LaPdZn<sub>2</sub>Al (Imm2); r2SCAN meta-GGA; interband imaginary permittivity ε″ at 0.5 eV 87; interband imaginary permittivity ε″ at 0.75 eV 66; interband imaginary permittivity ε″ at 1 eV 43; interband imaginary permittivity ε″ at 1.25 eV 25; interband imaginary permittivity ε″ at 1.5 eV 16; interband imaginary permittivity ε″ at 2 eV 12
AgScTe2 (R3m); r²SCAN+rVV10; zz component of the Ag electric-field-gradient tensor in its principal axis system -5.73 ×10²¹ V/m²; asymmetry parameter of the electric field gradient at Ag 0.00; zz component of the Sc electric-field-gradient tensor in its principal axis system -0.57 ×10²¹ V/m²; asymmetry parameter of the electric field gradient at Sc 0.00; magnitude of e²qQ/h at the Sc site 3.04 MHz; max. NQR freq. (Sc) 0.650 MHz
Sr3Mg7Zn2 (R-3m); r2SCAN meta-GGA; zz component of the Zn electric-field-gradient tensor in its principal axis system -3.07 ×10²¹ V/m²; asymmetry parameter of the electric field gradient at Zn 0.00; magnitude of e²qQ/h at the Zn site 9.06 MHz; max. NQR freq. (Zn) 2.72 MHz
AgCl3 (R-3m); r²SCAN+rVV10; formation energy relative to the convex hull 105 meV/atom; cohesive energy E<sub>c</sub> 2.15 eV per atom; D<sub>calc</sub> 3.51 g/cm3
LiMgAuSn (F-43m); r2SCAN meta-GGA; g(E<sub>F</sub>) 0.13 per eV per atom
K<sub>2</sub>BaCr<sub>2</sub>O<sub>8</sub> (R-3m); r2SCAN meta-GGA; average electron effective mass 4.70 m₀
Y3Mg2In4 (C2/m); r2SCAN meta-GGA; interband imaginary permittivity ε″ at 0.5 eV 56; interband imaginary permittivity ε″ at 0.75 eV 32; interband imaginary permittivity ε″ at 1 eV 21; interband imaginary permittivity ε″ at 1.25 eV 22; interband imaginary permittivity ε″ at 1.5 eV 20; interband imaginary permittivity ε″ at 2 eV 19
LiFe<sub>2</sub>Br<sub>6</sub> (C2/c); HSE06 hybrid DFT; magnitude of the largest Fe magnetic moment within atomic spheres 3.77 μ_B; magnitude of the largest Br magnetic moment within atomic spheres 0.16 μ_B
C<sub>4</sub>H<sub>5</sub>CoN<sub>9</sub> (P2<sub>1</sub>/c); r²SCAN+rVV10 shifted to the HSE06 gap; n (λ = 589 nm, E at 21° to c) 1.87; refractive index at 589 nm for light polarized along b 1.94; principal refractive index at 589 nm (18° from a) 2.14
C<sub>22</sub>H<sub>18</sub>O<sub>8</sub> (P-1); HSE06 hybrid DFT; calculated smallest direct gap 3.57 eV; calculated band gap including spin-orbit coupling 3.57 eV
Y<sub>2</sub>W<sub>2</sub>C<sub>3</sub> (C2/m); r2SCAN meta-GGA; mean atomic volume 14.9 Å³ per atom
CaLaPtGa (Amm2); r2SCAN meta-GGA; Bader partial charge averaged over Ca sites 1.34 e; Bader partial charge averaged over La sites 1.40 e; Bader partial charge averaged over Pt sites -1.83 e; Bader partial charge averaged over Ga sites -0.91 e
Ca6Sn2Ge (P-62m); r2SCAN meta-GGA; r²SCAN bandgap excluding SOC 0.06 eV
ordered Sn<sub>0.5</sub>Ge<sub>0.5</sub>Se (Pmc2<sub>1</sub>); r²SCAN+rVV10; average electron effective mass 0.35 m₀
SrMg<sub>10</sub>Ag<sub>2</sub> (Fmmm); r2SCAN meta-GGA; g(E<sub>F</sub>) 0.60 per eV per atom
MgCoGa<sub>2</sub> (P2<sub>1</sub>/c); r2SCAN meta-GGA; magnitude of e²qQ/h at the Co site 17.6 MHz; max. NQR freq. (Co) 3.72 MHz
Ba<sub>2</sub>Cu<sub>5</sub>Si<sub>4</sub> (C2/m); r2SCAN meta-GGA; average interband dielectric loss factor ε″ over the 800–2500 nm band 23
Ag<sub>3</sub>Au<sub>2</sub>In (C2/c); r2SCAN meta-GGA; unscreened intraband plasma energy 6.69 eV; lowest unscreened intraband plasma energy over electric-field directions 6.43 eV; Q<sub>LSP</sub> (−ε′/ε″) at 633 nm 1.4; opaque-surface solar absorptance α<sub>sol</sub> 22 %; visible transmittance T<sub>vis</sub> at a film thickness of 10 nm 36 %; width of the hyperbolic frequency range 0.00 eV
Na<sub>6</sub>O(AsO<sub>4</sub>)Cl (F-43m); r2SCAN meta-GGA; Bader partial charge averaged over Na sites 0.87 e; Bader partial charge averaged over As sites 2.78 e; Bader partial charge averaged over O sites -1.41 e; Bader partial charge averaged over Cl sites -0.92 e
NaRu<sub>2</sub>P<sub>2</sub> (I4/mmm); r2SCAN meta-GGA; Ru 4d orbital occupancy per atom 7.5; DOS-weighted average of E − E<sub>F</sub> over occupied Ru 4d states -2.97 eV; P 3p orbital occupancy per atom 3.4; DOS-weighted average of E − E<sub>F</sub> over occupied P 3p states -4.96 eV
V<sub>3</sub>W<sub>13</sub> (Amm2); r2SCAN meta-GGA; Drude plasma frequency 6.12 eV; v<sub>F</sub>,rms 7.74 ×10⁵ m/s; ρ<sub>0</sub> × λ 11.5 ×10⁻¹⁶ Ω m²; minimum plasma frequency 6.11 eV; Drude plasma energy (maximum over directions) 6.13 eV; resistivity scaling figure of merit ρλ for the best axis 11.4 ×10⁻¹⁶ Ω m²
Ca4Rh (I41/amd); r2SCAN meta-GGA; Bader volume averaged over Ca sites 24.7 Å3; Bader volume averaged over Rh sites 62.3 Å3
HfMoN (P4/nmm); r2SCAN meta-GGA; L* 70; colour parameter a* 6; yellowness (b*) -6; CIELAB chroma C* 9
AgAl<sub>5</sub>Se<sub>8</sub> (C2); r²SCAN with spin–orbit coupling; valence-band spin-orbit splitting Δ<sub>SO</sub> 0.17 eV; energy separation of the spin-split valence bands 3 meV; VB spin-splitting coefficient α 0.08 eV Å; magnitude of the conduction-band spin splitting 0.00 meV; CB spin-splitting coefficient α 0.09 eV Å
La3Cu4Ga2 (C2/m); r2SCAN meta-GGA; mean atomic volume 21.1 Å³ per atom
Ta<sub>2</sub>IrTe<sub>6</sub> (C2/m); r²SCAN+rVV10; L* 64; colour parameter a* 1; yellowness (b*) -4; CIELAB chroma C* 4
Nb<sub>6</sub>RhSb (Pm-3); r2SCAN meta-GGA; Nb 4d orbital occupancy per atom 4.3; DOS-weighted average of E − E<sub>F</sub> over occupied Nb 4d states -2.18 eV; Rh 4d orbital occupancy per atom 8.1; DOS-weighted average of E − E<sub>F</sub> over occupied Rh 4d states -3.10 eV; Sb 5s orbital occupancy per atom 1.3; DOS-weighted average of E − E<sub>F</sub> over occupied Sb 5s states -11.03 eV
USe2I2 (P-1); HSE06 hybrid DFT; calculated smallest direct gap 2.23 eV
Sc<sub>3</sub>TiRu<sub>4</sub> (P4/mmm); r2SCAN meta-GGA; closest Ti–Ru contact distance 2.67 angstrom; closest Sc–Ru contact distance 2.74 angstrom
ordered Mg<sub>0.25</sub>Cd<sub>0.25</sub>Zn<sub>0.5</sub>Te (I-42m); r²SCAN+rVV10 shifted to the HSE06 gap; real part of the refractive index at 589 nm with the electric field perpendicular to c 2.87; refractive index along the c axis at 589 nm 2.86
Ca4Pt3Bi8 (P-4m2); r²SCAN+rVV10; interband imaginary permittivity ε″ at 0.5 eV 108; interband imaginary permittivity ε″ at 0.75 eV 69; interband imaginary permittivity ε″ at 1 eV 41; interband imaginary permittivity ε″ at 1.25 eV 27; interband imaginary permittivity ε″ at 1.5 eV 19; interband imaginary permittivity ε″ at 2 eV 8.0
Ru<sub>2</sub>CrGe (P4/mmm); r2SCAN meta-GGA; reflectivity at 450 nm 52 %; reflectivity at 550 nm 54 %; reflectivity at 633 nm 58 %; reflectivity at 650 nm 59 %